ZnCN₂ (zinc cyanamide) [I4̄2d] by HSE06 → average volume per atom 7.6 A^3/atom